{"formula": "hydroxylated monoclinic (-111) HfO2 with surface densities of 2.3 × 10¹⁴ cm⁻² terminal OH, 2.3 × 10¹⁴ cm⁻² bridging OH and 2.3 × 10¹⁴ cm⁻² H2O", "case": "surface Hf atom (bonded to 6 O, and to N of the adsorbate; 1.9 Å below the adsorbate-free surface's top heavy atom) beside the adsorbed product of the step O-H* + SiH(NMe2)3 → O-SiH(NMe2)2* + HNMe2, at a coverage of 0.76/nm²", "xc": "PBEsol ΔSCF on r2SCAN+rVV10 geometries", "remark": "its lab check passed, but had no case like this; its calibration, in a metal, may not carry over; the product may have lower forms; less sure for a transition metal in a compound", "binding energy Eb of the hafnium 4f7/2 level with respect to the vacuum level of the surface without adsorbates (calibrated to one measured line) [eV]": 20.66}